Computed values

* amorphous InGaZnO4 of low density (5.24 g/cm³), Zn atom (neighbours O at 1.85, 1.90 and 2.06 Å; nearest metal Ga at 2.97 Å; 6.06 Å from the defect) at an O vacancy (charge +1; the missing O was bonded to 2 In and 1 Ga; nearest metals In at 2.4 Å, In at 2.5 Å, Ga at 3.1 Å, Ga at 3.1 Å and In at 3.5 Å): DFT-r2SCAN (remark: a learned potential made the glass; this form is never the stable one in HSE06) Ns↑ − Ns↓ in the atom's PAW sphere 0.018 electrons, p-orbital spin population in the atom's PAW sphere 0.028 electrons, spin-up minus spin-down d occupation in the atom's PAW sphere 0.016 electrons
* RhSi (Pnma), B migration by the interstitial mechanism, in the fastest direction, along [100], under 1 bar each of B2H6 and H2, as if the solution stayed dilute and no compound formed: RPBE + harmonic transition-state theory on rescaled r2SCAN geometries and vibrations (remark: not checked against measurements) log10 permeability in atoms/(m·s) at 100 °C -1.4, log10 permeability in atoms/(m·s) at 400 °C 11.5
* interstitial H in a TiN(001)/a-Al₂O₃/TiN(001) stack, 1.1 Å from the electrode's outer plane at interface 1, 8.6×10¹³ per cm²: DFT-HSE06 (remark: one site in one model) electrons donated by the defect to the electrode (Bader) 0.34, net Bader charge of the H atom 0.37 e
* gallium zinc oxide (amorphous, 1 Ga per 5 Zn), Zn atom (neighbours O at 1.97, 2.03 and 2.30 Å; H at 1.56 Å; nearest metal Zn at 2.70 Å; 1.56 Å from the defect) at interstitial H (charge -1; as H on metal; nearest metals Zn at 1.6 Å, Zn at 2.7 Å, Zn at 2.8 Å, Zn at 3.0 Å and Zn at 3.2 Å): DFT-r2SCAN (remark: not checked against measurements; a learned potential made the glass; usually not the lowest form at this charge; includes a lasting rearrangement of the glass; without the cell's charged background, about 0.2 eV higher per unit of positive charge; with the core hole its sign may differ) Zn 1s BE shift (initial state only) vs. mean Zn BE of the defect-free film 0.50 eV, initial-state Zn 1s core-level binding energy shift relative to the same atom in the defect-free structure -0.30 eV
* gas-phase dissociative ionization e⁻ + Sc(MeCp)3 → Sc(MeCp)2⁺ + MeCp + 2 e⁻: B2GP-PLYP-D3(BJ)//ωB97X-D3(BJ) (remark: not checked against measurements) minimum energy thermochemically required for the reaction at 0 K 8.14 eV
* Al substituting for Zn at the 180° domain wall on (101̄0) in wurtzite ZnO, the zigzag inversion boundary IDB*, charge +1, one defect per 101 Å² of wall: HSE06 on r2SCAN+rVV10 geometries (remark: not checked against measurements; uncorrected for its images' field, which can attract the wall) defect-to-DW binding energy (positive means attraction) 0.117 eV, abs(ΔE) between the two domains 0.001 eV
* the gas-phase dissociative electron attachment e⁻ + MoO2(NH2) → MoO2 + NH2⁻: B2GP-PLYP-D3(BJ)//ωB97X-D3(BJ) (remark: not checked against measurements) minimum energy thermochemically required for the reaction at 0 K 3.58 eV
* a single Mo adatom on bare θ-TaN(0001), ending in Ta: transition-state theory on RPBE with rev-vdW-DF2's prefactor (remark: the same calculation in r2SCAN+rVV10 missed its lab check on barriers) single-path hopping rate in the most favorable direction at 25 °C 4.7e+07 s⁻¹, single-path hopping rate in the most favorable direction at 100 °C 4.1e+08 s⁻¹, single-path hopping rate in the most favorable direction at 250 °C 4.9e+09 s⁻¹, single-path hopping rate in the most favorable direction at 400 °C 1.9e+10 s⁻¹
* reaction Ru(MeCp)2(g) + 12 NH3(g) → Ru(s) + 12 HCN(g) + 19 H2(g): CCSD(T) with measured sublimation enthalpies change in enthalpy on reaction, ΔH, at 298 K 20.51 eV
* gaseous Ti(C5Me5), name: (pentamethylcyclopentadienyl)titanium: ωB97X-D3(BJ) (remark: a ground state's spin is unsure) length of the shortest bond between central Ti and ligand C 2.318 angstrom, longest centre–ligand distance r_max(Ti–C) 2.379 angstrom
* bare Cu(111) slab, reaction HfCp(NMe2)3 → Hf(C5H5)(NMe2)2* + NMe2* (HfCp(NMe2)3 = (cyclopentadienyl)tris(dimethylamido)hafnium) at a full inhibitor layer of butylamine (bound by BuNH2 → C4H10N* + ½ H2; 6.1 per nm²), 1.48 nm² cell, gas at 10 Pa: transition-state theory on optB88-vdW//r2SCAN+rVV10 (remark: not checked against measurements; a surface atom is drawn up, over an unknown barrier; an inhibitor lifts off the surface, over an unknown barrier; from a constrained structure, not a true saddle; includes a rearrangement of the surface; with estimated vibrations) log10(k/s⁻¹) from the adsorbed state at 250 °C -14.8
* hydroxylated monoclinic HfO₂(001) with 7.6 μ-OH per nm², after adsorbing 0.9 HCl/nm², reaction HCl(g) → HCl(surface, split or whole), 1.05 nm² cell: RPBE//r2SCAN+rVV10 (remark: not checked against measurements) coverage-averaged reaction energy, 0 → this coverage -0.78 eV